Computed values

[RPBE-D3//r2SCAN+rVV10] CO2/α-cristobalite SiO2(101), surface groups: 2.4 OSiMe3 nm⁻² + 2.4 OH nm⁻², adsorbed as the whole molecule, 0.61 per square nanometre (remark: not checked against measurements; one of several forms of this termination; at best metastable, as a reacted form is lower in r2SCAN+rVV10): adsorption energy (negative if bound) = -0.29 eV